formula, symmetry, system, theory, remark, result
amorphous In-Ga-Zn oxide (In:Ga:Zn = 1:1:2), -, "O atom (bonded to 1 Ga and 2 Zn; to 2 Ga and 1 Zn without the defect; 3.53 Å from the defect) at an O vacancy (charge 0; the missing O was bonded to 2 Ga and 1 Zn; nearest metals Ga at 1.4 Å, Ga at 1.4 Å, Zn at 2.1 Å, In at 3.1 Å and Zn at 3.2 Å)", HSE06 on r²SCAN geometries, such values missed their lab check; a learned potential made the glass, electric quadrupole coupling constant C_Q of the O-17 nucleus -4.42 MHz
clean Al(111), -, "surface Al atom (bonded to 6 Al, and to Cl of the adsorbate; 0.3 Å above the adsorbate-free surface's top heavy atom) beside the adsorbed product of the step MoOCl4 → MoOCl3* + Cl*, at a coverage of 0.91/nm²", r²SCAN+rVV10, the product may have lower forms, minimum Al–Al bond length 2.79 Å; longest Al-Al bond distance 2.87 Å; surface–adsorbate Al–Cl bond length 2.19 Å
"a-SiCN:H (21 at.% H, Si₄₆N₃₂C₂₆H₂₈)", -, "reaction Si-C + HF → Si-F + H-C of one molecule with one Si-C bond, average of 3 typical bonds", rev-vdW-DF2 on r²SCAN+rVV10 geometries, the same calculation in r2SCAN+rVV10 missed its lab check on reaction energies; the glass is a bond-switching model; this glass's gap and easiest reactions may be those of defects; many such bonds gave no path, overall reaction energy from the free gas molecule and guest-free glass to the product (negative if downhill) 0.29 eV
unsupported 5-cation-layer ZrO₂ (111) slab cleaved from the monoclinic P21/c phase, -, 3 H₂O adsorbed on each surface per 49 Å² cell, r²SCAN on r²SCAN+rVV10 geometries, not checked against measurements; sensitive to the arrangement of H, magnitude of the vacuum potential step across the slab 0.00 eV
Pca2_1 Hf₀.₅Zr₀.₅O₂ (101) slab in vacuum (8 cation layers), -, "c-axis polarization, plane-by-plane Hf/Zr alternation, top and bottom each with 3 NH in place of O per 37 Å² cell", PBEsol on r²SCAN+rVV10 geometries, not checked against measurements, parent bulk phase energy with the monoclinic (P21/c) bulk set to zero 55.2 meV per cation
dissociation of gaseous SeO₂(OH)₂⁻ into SeO₂(OH) and OH⁻, -, -, ωB97M-V//ωB97X-D3(BJ), not checked against measurements, 0 K dissociation energy 2.87 eV
β-Si₃N₄(0001) functionalized with NH₂ at 6.0/nm² and NH at 6.0/nm², -, "band of the scissor of NH2 bonded to Si (3 modes per cell) at the reacting site after the step N-H* + Hf(NMe2)4 → N-Hf(NMe2)3* + HNMe2, 1.5 nm² surface cell", rev-vdW-DF2, not checked against measurements; the product may have lower forms, infrared intensity per cell for polarization perpendicular to the surface 55 km/mol
bare amorphous Al₂O₃ substrate, -, "S atom (bonded to 2 H, and to Al of the surface; donating an H bond to O) of intact adsorbed H2S, at a coverage of 0.90/nm²", r²SCAN ΔSCF on r²SCAN+rVV10 geometries, "its lab check passed, but had no case like this; one small patch, and a learned potential made the glass; at best metastable, as a reacted form is lower", "S 2p3/2 core ionization energy (relative to the vacuum level of the surface with no adsorbate, calibrated using one experimental peak) 170.59 eV"
"F-substituted Cl:Si(100)-(2×1) (6.8 F/nm² replacing Cl, originally one Cl per dimer atom)", -, "recoil ejection of SiF from the surface, single trajectory, recoil energy 8.553 eV, whole SiF group kicked along the outward surface normal, 3 Si–Si bonds to the surface, group's Si atom 1.51 Å below the topmost atom, 1.18 nm² cell, 0 K", r²SCAN molecular dynamics, -, normal component of the SiF kinetic energy after 101.88 fs 1.19 eV; normal component of the SiF kinetic energy after 124.66 fs 0.96 eV
two-atom system of uncharged Na and Rh in free space, -, "lowest electronic state found, head-on collision, vs. center-of-mass energy", scalar-relativistic ωB97M-V, not checked against measurements, minimum approach distance at an energy of 1 eV 1.895 Å; minimum approach distance at an energy of 3 eV 1.716 Å; minimum approach distance at an energy of 10 eV 1.452 Å; minimum approach distance at an energy of 30 eV 1.214 Å; minimum approach distance at an energy of 100 eV 0.954 Å; minimum approach distance at an energy of 300 eV 0.713 Å
H₃PO₄-assisted aqueous reaction of H2O with the ring cluster Si(OH)₂NH(SiH₂NH)₃ (a model of silicon nitride) that breaks the Si–N bond of Si(OH)₂-NH, -, "with 3 extra explicit water molecules and 1 M etchant, via an associative route", B3LYP-D4/C-PCM, this method missed its lab check; ωB97M-V's Si-N barriers are far below those from measured etch rates, Gibbs free energy at 25 °C of the upper point relative to the lower point (points taken from the ωB97M-V barrier) 47.6 kJ/mol
"chlorine-passivated (2×1) reconstruction of the silicon (001) surface, outside the reaction site", -, "reaction C2H4(g) → C2H4* (addition to dangling bonds; one C atom bonds to each site) at the two atoms of one dimer (bare Ge and bare Ge), 2.36 nm² supercell", transition-state theory on ωB97M-V//r²SCAN+rVV10 with a CCSD(T) cluster correction, r2SCAN+rVV10 missed its lab check on barriers, "log10 of the reaction rate per free site in s⁻¹ from the gas at 1 Torr and 600 °C 4.3; log10 of the reaction rate per free site in s⁻¹ from the gas at 1 Torr and 800 °C 3.9; log10 of the reaction rate per free site in s⁻¹ from the gas at 1 Torr and 1000 °C 3.6; log10[k(400 °C)/s⁻¹], starting from the adsorbed state 9.6; log10[k(600 °C)/s⁻¹], starting from the adsorbed state 10.2; log10[k(800 °C)/s⁻¹], starting from the adsorbed state 10.6"
NbI₃, P6₃/mcm, -, rev-vdW-DF2, has imaginary modes; open d shells are described poorly without a U; only collinear orders in a small cell were searched, total magnetic moment per formula unit 0.00 μB; highest magnetic moment on any atom 0.98 μB
alpha-quartz SiO₂, P3₂21, "Ptᵢ, lowest-energy configuration for each charge state", HSE06, not checked against measurements, trap level Et − Ev (+/0) 3.56 eV; rate of change with pressure of ET − EV for the (+1/0) level 41 meV/GPa; pressure coefficient of the energy separation from the (+1/0) level up to the CBM 65 meV/GPa
chd adsorbed on Si/Ti-terminated C54-TiSi2(131) (axes a < b < c), -, "chd: 1,3-cyclohexadiene", r²SCAN+rVV10//rev-vdW-DF2, the same calculation in rev-vdW-DF2 missed its lab check on binding energies, "ΔG_ads (harmonic approximation, 200 °C, 10 Pa) -0.60 eV; ΔG_ads (harmonic approximation, 300 °C, 10 Pa) -0.32 eV; ΔG_ads (harmonic approximation, 400 °C, 10 Pa) -0.04 eV"
gas-phase dissociative ionization e⁻ + SiF(OMe) → SiF⁺ + OCH3 + 2 e⁻, -, -, CCSD(T)//ωB97X-D3(BJ), not checked against measurements, 0 K thermochemical limit for the reaction 12.38 eV
WSi₂, I4/mmm, "randomly distributed W vacancies, 37% of W sites, equivalent to 12.2 per 100 total lattice sites, no thermal vibrations, isotropic average", PBEsol + Kubo-Greenwood, "not checked against measurements; over 15% unsure, as the sampled cells differ; the true value may be far higher, owing to localization; the host has few or slow carriers, so it may be off severalfold; many defects may have changed form on relaxing; a cell changed shape, which a film might not allow", residual resistivity ρ0 425 micro-ohm cm; residual electrical resistivity normalized by defect concentration 35 μΩ cm per % of sites
gaseous InCl(AsH3), -, name: (arsine)chloroindium, PBE0-D3(BJ)//ωB97X-D3(BJ), not checked against measurements, VIE 8.76 eV; IP_ad 8.23 eV; VEA 0.38 eV; adiabatic electron affinity (AEA) 0.50 eV; vertical detachment energy (VDE) of the anion 0.59 eV
gas-phase reaction WCl4(NH2)2 → WCl4(NH2) + NH2, -, -, PBE0-D3(BJ), not checked against measurements, bond dissociation enthalpy at 298 K 203.7 kJ/mol; ΔS of reaction at T = 298 K and p = 1 bar 180 J/(mol K)
"TiN (100), bare", -, "reaction Ru(tmm)(CO)3 → Ru(tmm)(CO)2* + CO* (Ru(tmm)(CO)3 = tricarbonyl(trimethylenemethane)ruthenium) at a full inhibitor layer of pivalic acid (bound by tBuCOOH → C5H9O2* + ½ H2; 3.9 per nm²), less one molecule per cell,, 1.78 nm² surface unit cell, gas-phase pressure of 10 Pa", transition-state theory on r²SCAN+rVV10, "not checked against measurements; from a constrained structure, not a true saddle; the product can fall back, so it assumes a further step that takes 1 s; with estimated vibrations", "log10 of the net turnover frequency in s⁻¹ at 150 °C, neglecting competing reactions -33.7; log10 of the net turnover frequency in s⁻¹ at 250 °C, neglecting competing reactions -29.9; log10 of the net turnover frequency in s⁻¹ at 350 °C, neglecting competing reactions -27.2"
CuAl2, I4/mcm, "S trapped at a vacancy of Al, S next to 4 Al and 2 Cu", r²SCAN, -, minimum S-Al distance 2.35 Å; minimum S-Cu distance 2.54 Å; distance from S to the nearest ideal Al lattice site (vacant) 1.15 Å
substitutional defect Co_Mo in an unsupported 2H-MoS₂ sheet one monolayer thick, -, -, HSE06, "such sites, shapes and spins missed their lab check", "M_tot (spin only, q = -2) 5 μB; minimum Co–S distance for defect charge -2 2.40 Å; Bader charge of Co for the defect in charge state -2 0.96 e"
gas-phase abstraction from WF₆ by atomic hydrogen to form WF₅ and HF, -, -, CCSD(T)//ωB97X-D3(BJ), "the same calculation in ωB97M-V missed its lab check on activation energies; strong spin-orbit coupling is left out; its basis overbinds saddles with such heavy atoms, so the barrier is probably too low", activation enthalpy at 298 K relative to the separated reactants on the doublet surface 83.5 kJ/mol
gas-phase reaction BiH2(NMe2) → BiH2 + NMe2, -, -, r²SCAN-D4//PBE0-D3(BJ), not checked against measurements, bond dissociation enthalpy at 298 K 144.5 kJ/mol
SiI₃OH on Si-terminated hexagonal MoSi₂(101̄1), -, -, rev-vdW-DF2, -, d(O–H) in the adsorbate 0.99 Å; d(O–Si) in the adsorbate 1.62 Å; maximum Si–I bond distance in the adsorbate 2.49 Å
ordered In₀.₁₂₅Al₀.₈₇₅N, Cm, "Ir_Al, atomically ordered alloy, substitution at the 4b Wyckoff site, 4 neighbouring N atoms, average site–N distance 1.90 Å", r²SCAN with HSE06 band edges, such peaks were too low in GaN, peak emission energy Eem for electron capture at charge +1 (if radiative) 1.71 eV
"amorphous mixed oxide of indium, gallium and zinc in the atomic proportions 1:2:1", -, "Ga atom (bonded to 4 O; to 5 O without the defect; 3.68 Å from the defect) at interstitial H (charge -1; as a hydroxyl; nearest metals Ga at 2.3 Å, Zn at 2.3 Å, In at 2.6 Å, Ga at 2.8 Å and Ga at 3.0 Å)", HSE06 on r²SCAN geometries, "such values missed their lab check; a learned potential made the glass; it may ionize in a larger cell; metals trap two of the electrons, and in HSE06 such forms are almost never as stable as charge +1", nuclear quadrupole coupling constant C_Q of ⁷¹Ga 16.0 MHz
"bare Si(001)-(2×1) surface, biaxial strain −3.0%", -, "reaction C (second layer) + Si (top layer) → C (top layer) + Si (second layer) (direct exchange between the top two layers; the two bonded atoms swap places directly, with no adatom or vacancy to help), 2.22 nm² supercell", transition-state theory on r²SCAN+rVV10, not checked against measurements; a bare dimer is flat rather than buckled in some state, log10 of k in 1/s for the activated step at a temperature of 400 °C -6.8; log10 of k in 1/s for the activated step at a temperature of 600 °C -2.2; log10 of k in 1/s for the activated step at a temperature of 800 °C 0.7; log10 of k in 1/s for the activated step at a temperature of 1000 °C 2.7
surface reaction CHCO_ads → CH_ads + CO_ads over Ir(111), -, -, r²SCAN+rVV10//rev-vdW-DF2, not checked against measurements, energy of reaction with all species adsorbed separately -1.49 eV
tetragonal BaTiO3, P4mm, Rh on Ti's site, r²SCAN with HSE06 band edges, the perfect host is probably unstable at 0 K; less sure for a partly filled d or f shell; a charge may not be stable; the host's gap is unsure, trap level Et − Ev (+/0) 1.19 eV; trap depth Ec − Et (+/0) 2.11 eV; trap level Et − Ev (0/−) 1.33 eV; trap depth Ec − Et (0/−) 1.97 eV
a-InGaZnO₄ cooled at a rate of 3 × 10¹² K/s, -, "Zn atom (neighbours O at 1.89, 1.93, 2.09 and 2.23 Å; nearest metal Zn at 2.91 Å; 2.14 Å from the defect) at an O vacancy (charge +2; the missing O was bonded to 1 In, 1 Ga and 2 Zn; nearest metals Zn at 2.1 Å, Zn at 2.2 Å, Ga at 2.2 Å, In at 2.3 Å and Ga at 2.9 Å)", HSE06 on r²SCAN geometries, such values missed their lab check; a learned potential made the glass, ⁶⁷Zn NMR quadrupolar coupling parameter C_Q -31.5 MHz; η (EFG) 0.59
the gas-phase dissociation Ti(NH2)2⁻ → Ti(NH2)⁻ + NH2, -, -, ωB97M-V//ωB97X-D3(BJ), not checked against measurements, 0 K dissociation energy 3.73 eV